First-principles data

compound  symmetry  system  method  remark  result  measured
KNi2F6  I-4m2, tetragonal  -  hybrid DFT (HSE06)  -  volume 13.2 Å³/atom  -
Rb3Ag3Sb2  R-3m, rhombohedral  -  r2SCAN+rVV10  -  calculated band gap 1.45 eV  -
Rb2CrO3  Cmce  -  r2SCAN+U  -  formation energy -1.97 eV/atom  -
ZrBeB  P6_3/mmc, hexagonal  -  DFT (r2SCAN)  -  shear modulus 157 GPa; Young's modulus 364 GPa  -
CsSbTeO6  Imma, orthorhombic  -  DFT (PBEsol)  -  formation energy -1.43 eV/atom  -
Hf3Te2S2Br4  P2/m, monoclinic  -  hybrid DFT (HSE06)  -  calculated band gap 0.54 eV  -
Cd3Fe(SO4)4  Pm  element: Fe  DFT (r2SCAN)  -  range of the isomer shifts of ⁵⁷Fe's sites 0.00 mm/s; quadrupole splitting of ⁵⁷Fe 3.21 mm/s  -
TiV2P2S  P63/mmc  -  DFT (r2SCAN)  -  net magnetic moment 0.00 μB/atom  -
MnTiF5  C2/c  -  r2SCAN+U  -  net magnetic moment 0.00 μB/atom  -
Bi3O3(OH)Cl2  P1  -  hybrid DFT (HSE06)  -  calculated least direct gap 4.09 eV  -
rhombohedral GdOF  -  -  hybrid DFT (HSE06)  -  net magnetic moment 0.00 μB/atom  -
Al2SiO5  C2/c  -  DFT (r2SCAN)  -  bulk modulus 256 GPa  Al2SiO5 (sillimanite, Pnma): bulk modulus = 175.1 GPa (single crystal, Voigt average from single-crystal constants, Brillouin scattering)
NaCrFeP2  P4/nmm, tetragonal  -  DFT (r2SCAN)  -  net magnetic moment 0.00 μB/atom  -
Na2MnCl5  C2/m, monoclinic  -  r2SCAN+U  -  largest atomic moment 3.76 μB; magnetisation 0.00 T; lead of parallel spins over the best other order -29 meV per magnetic atom  -
Ba2HfO4  I4/mmm, tetragonal  -  DFT (PBE)  -  net magnetic moment 0.00 μB/atom  -
Nd3Fe2Ni9B4  P6/mmm, hexagonal  -  DFT (r2SCAN)  -  formation energy -0.33 eV/atom  -
SrFe2O4  Cm  -  r2SCAN+U  -  formation energy -2.03 eV/atom  -
Na2MnP2O7  C2/c  -  r2SCAN+U  -  formation energy -2.45 eV/atom  -
CaAl2Si2-type BaMg2As2  -  -  hybrid DFT (HSE06)  -  calculated least direct gap 2.21 eV  -
YCu4In  F-43m, cubic  -  the RPA on formation and cohesion (on PBEsol's orbitals)  from fcc In  formation energy by the RPA -0.35 eV per atom  -
KCr3O8  P-3m1, trigonal  -  DFT (r2SCAN)  -  formation energy -2.05 eV/atom  -
RbEuBr3  Pnma  -  DFT (r2SCAN)  -  calculated band gap 1.36 eV  -
CuCdO2Br  Cmcm, orthorhombic  -  r2SCANh  -  formation energy -0.82 eV/atom  -
WCoSi  Ama2, orthorhombic  -  DFT (r2SCAN)  -  density 12.50 g/cm³; energy above competing phases 43 meV/atom; cohesive energy 6.13 eV/atom; states at Fermi level 0.51 per eV per atom  -
NaMn2O3(OH)  Cmc21  -  r2SCAN+U+rVV10  -  volume 9.8 Å³/atom  -
CsMnSb  P4/nmm, tetragonal  -  DFT (PBE)  -  density 4.91 g/cm³; cohesive energy 2.64 eV/atom  -
LiFe3O5  P2_1, monoclinic  -  DFT (PBE)  -  volume 13.2 Å³/atom  -
AgPb4O4Cl  P4/n, tetragonal  -  r2SCAN+rVV10  -  net magnetic moment 0.00 μB/atom  -
MgFeO3  R3, rhombohedral  -  r2SCAN+U  -  net magnetic moment 0.80 μB/atom  -
Mo2B4C  P6_3/mmc, hexagonal  -  DFT (r2SCAN)  -  calculated band gap 0.00 eV  -
RaAl2Te4  Cccm  -  DFT (r2SCAN)  -  formation energy -1.06 eV/atom  -
Na2CdGeO4  Pmn21  -  DFT (r2SCAN)  -  net magnetic moment 0.00 μB/atom  -